Calculated properties

Compound & Symmetry & System & Method & Remark & Substitutional energy [eV] \\
\hline
monoclinic Rb2 Se4 Sn2 Sr1 & C2/m, no. 12 & I(Se) (7-fold site), substitution level 1/12 & MACE-MPA-0+D3(BJ) (machine-learned potential) & - & 0.2 \\
monoclinic Cu8 Ga1 Y3 & Cm, no. 8 & Ag(Cu) (site 2 of 4), substitution level 1/24 & r²SCAN+SOC & doubtful: it includes the strain energy of another functional's geometry & 0.2 \\